Formula	Space group	Case	Functional	Result
TaVIr2	I4/mmm	-	SevenNet-l3i5 (machine-learned potential)	relative energy vs. the P4/mmm ordering with 0% heteroatomic pairs -34.55 meV atom⁻¹
Ag5PdAl9	R3	+2.4% biaxial strain in the (10-10) plane	r2SCAN	N(E) within ~0.4 eV of E_F 0.267 states/eV per atom; E_strained − E_unstrained 10.22 meV atom⁻¹; ⟨σ_∥⟩ (tension positive) 3.674 GPa
C6H10F6N2Si	P2/c	-	HSE06+D3	electron effective mass m* 2.43 m0
PbAl2S4	I422	-	WC	calculated direct band gap 2.263 eV
Zr6GaP2	P-62m	-1.5% biaxial strain in the (0001) plane	HSE06	calculated band gap 0.00 eV
Ca3YNP2	Immm	on the lattice of Ca3LaNP2	r2SCAN+rVV10	calculated direct band gap 1.289 eV
Ta4Sb2AsP	P-3m1	on the lattice of Hf4Sb2AsP	PBEsol	calculated band gap 0.00 eV
Y5P4Sb	R-3m	-3% biaxial strain in the (10-10) plane	PBEsol	N(E) within ~0.2 eV of E_F 0.170 states/eV per atom; E_strained − E_unstrained 22.46 meV atom⁻¹; ⟨σ_∥⟩ (tension positive) -5.229 GPa
Sc5AsTe4	Immm	-	LDA	N(E) within ~0.2 eV of E_F 0.749 states/eV per atom
Zn4Cu3	I4/mmm	+3% uniaxial strain along [110]	HSE06	N(E) within ~0.2 eV of E_F 0.195 states/eV per atom
Nb2GeSTe	P3m1	-	r2SCAN+D3(BJ)	N(E) within ~0.2 eV of E_F 0.436 states/eV per atom
RbPbBr3 (rubidium tribromoplumbate)	Pnma	on the lattice of CsPbBr3	SCAN	electron effective mass m* 0.65 m0